Simulation summary

Within hybrid DFT (HSE06), SrCaTi2O6 in Amm2 is found to have a computed minimum vertical band gap of 3.956 eV.
Au2AgSn in P-6m2, No. 187 was studied in DFT (PBE) (remark: doubtful: it includes the strain energy of another functional's geometry), where its heat of formation equals 0.00 eV/atom.
ordered GaAs0.25Sb0.5P0.25 in Pm, No. 6 was studied in DFT (PBE), where its Debye temperature Θ_D from the average sound velocity equals 287.1 K.
Within CHGNet 0.3.0 (machine-learned potential), ordered Hf0.75Ti0.25N in Pm-3m, No. 221 (-1.2% uniaxial strain along [111]) is found to have a volume of 11.2 A^3/atom.
Experiment gives InP (F-43m) a band gap of 1.42 eV (zincblende, direct). zinc-blende indium monophosphide was studied in GW (G0W0 from PBE), where its computed VBM–CBM gap equals 1.28 eV.
Within PBE+D3(BJ), ordered In0.5Ga0.5P0.5As0.5 in R3m, No. 160 is found to have a polycrystalline shear modulus in the Voigt-Reuss-Hill approximation of 35.76 GPa, an E_VRH of 90.78 GPa, an elastic stiffness coefficient c11 of 118.7 GPa, an elastic stiffness coefficient c12 of 41.36 GPa and an elastic stiffness coefficient c13 of 34.21 GPa.
Al4ZrC4 in P-3m1, No. 164 (at 12 GPa) was studied in DFT (r2SCAN), where its ΔV/V equals -5.641 %.
Within DFT (PBEsol), ordered Mg0.5Cd0.25Zn0.25Se in P4/mmm, No. 123 (-1.5% biaxial strain in the (110) plane) is found to have a ΔE vs. the undeformed cell of 3.869 meV per atom and a mean in-plane stress σ_∥ (positive = tensile) of -2.090 GPa.
gold monosulfide in F-43m, No. 216 was studied in DFT (PBEsol), where its bulk modulus K equals 90 GPa.
Sn4S5Se3 in R3m was studied in DFT (PBE), where its m_e* equals 0.33 m_0.
An atomically thin sheet of ZrSn2S6 was studied in DFT (LDA), where its heat of formation equals -0.84 eV/atom.
Within MACE-MPA-0 (machine-learned potential), Ni6MoSi6 in P6/mmm, No. 191 (+1.2% biaxial strain in the (0001) plane) (remark: without LO-TO splitting) is found to have an ω_max(Γ) of 433 cm-1.
Mg2ZnO3 in I4/mmm (+1.5% biaxial strain in the (001) plane, other dimensions held) was studied in DFT (PBEsol), where its static dielectric constant ε_0 equals 15.9.
ordered Mg0.5Zn0.5O in R-3m, No. 166 was studied in DFT (r2SCAN), where its polycrystalline shear modulus in the Voigt-Reuss-Hill approximation equals 91.72 GPa, its E_VRH equals 235.0 GPa and its relative total energy (Pmn21 phase taken as zero) equals -2.22 meV per atom.
CuGe3Te4 in Cmmm, No. 65 (at 6 GPa) was studied in DFT (PBE), where its volume equals 23.0 A^3/atom.
ordered CaHf0.5Zr0.5O3 in P4/mmm, No. 123 was studied in DFT (r2SCAN), where its heat of formation equals -3.44 eV/atom.
Within MACE-MPA-0 (machine-learned potential), ordered Sr0.5Ca0.5ZrO3 in P4/mmm, No. 123 is found to have an elastic stiffness coefficient c11 of 319.0 GPa, an elastic stiffness coefficient c12 of 80.89 GPa, an elastic stiffness coefficient c13 of 77.76 GPa, an elastic stiffness coefficient c33 of 321.9 GPa and an elastic stiffness coefficient c44 of -6.10 GPa.
ordered Hf0.5Zr0.5GeO4 in I-4, No. 82 was studied in SevenNet-l3i5 (machine-learned potential) (remark: without LO-TO splitting), where its ω_max(Γ) equals 747 cm-1.
Ba2ZrTiO6 in Pmm2 (-0.8% uniaxial strain along [100]) was studied in DFT (PBEsol), where its volume equals 13.8 A^3/atom.
Ga3PAs2 in Pmm2, No. 25 was studied in DFT (PBEsol), where its unit-cell edge length a equals 3.952 Å, its unit cell dimension b equals 11.86 Å, its cell length c equals 5.573 Å, its calculated density equals 4.960 g/cc, its mean nearest-neighbour distance equals 2.398 Å and its shortest bond length from P to its first coordination sphere equals 2.366 Å.
ZrMoN2 in P4/mmm, No. 123 was studied in DFT (PBE), where its electronic density of states near the Fermi level (within about 0.2 eV) equals 0.664 states/eV per atom and its average Fermi velocity equals 4.809 10⁵ m/s.
W2CuAl5 in P4/mmm, No. 123 (+0.8% biaxial strain in the (110) plane) was studied in DFT (PBE) (remark: doubtful: the result may have an error that comes from the set-up or the analysis), where its ΔE vs. the undeformed cell equals 1.906 meV per atom.
Pb2SeCTe5 in P3m1, No. 156 was studied in DFT (PBE) (remark: doubtful: it includes the strain energy of another functional's geometry), where its heat of formation equals 0.39 eV/atom.
In2GaAlO4 in P-3m1 was studied in SevenNet-l3i5 (machine-learned potential) (remark: without LO-TO splitting), where its ω_max(Γ) equals 641 cm-1.
ordered GaTe0.375Se0.375S0.25 in Cm, No. 8 was studied in SevenNet-0+D3(BJ) (machine-learned potential) (remark: without LO-TO splitting), where its ω_max(Γ) equals 282 cm-1.
MoCo2 in Fd-3m, No. 227 (-2.4% biaxial strain in the (001) plane) was studied in DFT (PBEsol), where its calculated density equals 10.41 g/cc, its mean nearest-neighbour distance equals 2.392 Å, its shortest bond length from Co to its first coordination sphere equals 2.258 Å, its distance from cobalt to the furthest atom in its first coordination sphere equals 2.312 Å and its strain along the (001) plane normal equals 2.214 %.
elemental selenium in Pmma, No. 51 (+3% biaxial strain in the (001) plane, other dimensions held) was studied in PBE+D3(BJ), where its electronic density of states near the Fermi level (within about 0.2 eV) equals 0.527 states/eV per atom, its average Fermi velocity equals 10.30 10⁵ m/s and its mean in-plane stress σ_∥ (positive = tensile) equals 4.357 GPa.
Within DFT (PBEsol), LiZnPS4 in I-4 (-4.5% biaxial strain in the (001) plane, other dimensions held) is found to have a minimum optical phonon frequency ω_min at the Γ point (imaginary modes negative) of 83.61 cm-1, a mean high-frequency relative permittivity of 5.427, a long-wavelength index of refraction (isotropic average) of 2.329 and a signed birefringence (n_ε − n_ω) of -0.002.
Within MS2, Re3CuZn4 in Im-3m, No. 229 is found to have an electronic density of states near the Fermi level (within about 0.4 eV) of 0.813 states/eV per atom.
CaSn3Se2S2 in P4/mmm, No. 123 (+2% biaxial strain in the (001) plane) was studied in DFT (LDA), where its ΔE vs. the undeformed cell equals 9.234 meV per atom and its mean in-plane stress σ_∥ (positive = tensile) equals 2.892 GPa.
Experimentally, SnO2 (P42/mnm) has a highest zone-centre phonon of 777 cm⁻¹ (rutile, single crystal, B2g mode). rutile tin(IV) oxide was studied in DFT (LDA) (remark: without LO-TO splitting), where its ω_max(Γ) equals 749 cm-1.
In the lab, unstrained HfO2 (phase not stated) shows a band gap of 5.8 eV. Within HSE06@PBE, t-hafnium(IV) oxide (-3.6% biaxial strain in the (001) plane) is found to have a computed VBM–CBM gap of 6.37 eV.